DFT results

Q: What does r2SCAN+SOC give for a neutral vacancy on the Pt sublattice (V_Pt) in HfPtNiZn (#216) (32-atom cell)?
A: The density of states within about 0.4 eV of the Fermi energy is 0.558 states/eV per atom.

Q: What does r2SCAN+rVV10 give for CoPdSi (100) (#129) (10.5 Å film)?
A: The workfunction is 4.71 eV.

Q: What does HSE give for VRu3Te6 (#148)?
A: The density of states within about 0.4 eV of the Fermi energy is 0.277 states/eV per atom.

Q: What does r2SCAN-L give for neutral N at an interstitial site (N_i) in Pd9Au2Ag (#123) (24-atom cell, from the pure elements) (remark: doubtful: it includes the strain energy of another functional's geometry)?
A: The defect formation enthalpy ΔHf is 2.60 eV.

Q: What does LDA give for UIrSi3 (#107)?
A: The density of states within about 0.2 eV of the Fermi energy is 1.603 states/eV per atom, the near-EF spin polarization is 67.65 % and the largest local magnetic moment (spin contribution) is 1.760 Bohr magnetons.

Task: estimate the LDA result for a neutral vacancy on the Ag sublattice (V_Ag) (next to 4 Ag and 8 Al) in Ag4Al5 (#12) (27-atom cell).
Answer: density of states within about 0.4 eV of the Fermi energy 0.317 states/eV per atom

Task: estimate the HSE12s result for Fe5Sn (#12).
Answer: net magnetic moment μ 2.44 μ_B/atom

Q: What does OFR2 give for Pd on the Sn site (Pd_Sn) in 1T-stannic selenide (#164) (1 in 9) (remark: doubtful: it includes the strain energy of another functional's geometry)?
A: The substitution energy is 0.17 eV.

Task: estimate the SevenNet-0 (machine-learned potential) result for LiUFe4P4 (#65).
Answer: B0 166 GPa

Task: estimate the GGA-PBEsol result for manganese monotelluride (#119).
Answer: cell length a 4.386 Å and lattice parameter c 6.009 Å

Task: estimate the HSEsol result for RuRhPtAl3 (#38).
Answer: density of states within about 0.2 eV of the Fermi energy 0.152 states/eV per atom

Q: What does HSE give for MgY2Te4 (010) (#12) (4.3 Å film)?
A: The electron affinity (EA) is 3.48 eV.

Q: What does r2SCAN+SOC give for a neutral Pd antisite on the In site (Pd_In) in PdAu4In2 (#65) (28-atom cell, from the pure elements) (remark: doubtful: it includes the strain energy of another functional's geometry)?
A: The defect formation enthalpy ΔHf is 0.71 eV.

Task: estimate the BLYP result for Zr2MnCu (#123).
Answer: density of states within about 0.2 eV of the Fermi energy 0.924 states/eV per atom and average Fermi velocity 3.469 10⁵ m/s

Task: estimate the r2SCAN+rVV10 result for Br on the N site (Br_N) in c-trizirconium tetranitride (1 in 16).
Answer: substitution energy 5.60 eV

Task: estimate the GGA-PBEsol result for a (110) film of HfPdCu (about 7 Å thick).
Answer: density of states within about 0.2 eV of the Fermi energy 0.637 states/eV per atom

Task: estimate the r²SCAN result for Pt on the Ni site (Pt_Ni) (next to 6 Fe, 4 Mn and 4 Ni) in MnFe3Ni2 (#99) (25% Pt) (remark: doubtful: it relaxed to a cell whose proportions differ from the given one's by over 8%).
Answer: density of states within about 0.4 eV of the Fermi energy 0.709 states/eV per atom, near-EF spin polarization -64.63 %, net spin magnetization integrated over the cell 28.07 Bohr magnetons and largest local magnetic moment (spin contribution) 3.746 Bohr magnetons

Task: estimate the r²SCAN result for Rb2KTa3O9 (#156).
Answer: B0 144 GPa

Q: What does r²SCAN give for RuPt2 (001) (#139) (17.5 Å film)?
A: The specific surface energy is 1.77 J m⁻².

Task: estimate the r²SCAN result for Fe6Co (11-20) (#148) (5.2 Å film).
Answer: net magnetic moment μ 2.73 μ_B/atom

Task: estimate the r²SCAN result for the (10-10) surface of LiTl2TiCl6 (R-3) (4.0 Å film).
Answer: VBM depth below vacuum 4.69 eV

Q: What does GGA-PBEsol give for Cd4Zn2Se3STe2 (#8)?
A: The mean atomic volume is 27.6 Å³/atom.

Q: What does HSE give for Au3TaS4 (P-43m)?
A: The mean atomic volume is 26.5 Å³/atom.

Task: estimate the PET-OMat-S (machine-learned potential) result for Hf3ZrBi2As2 (#156) (remark: without LO-TO splitting).
Answer: highest phonon wavenumber at q = 0 (without LO–TO splitting) 252 cm^-1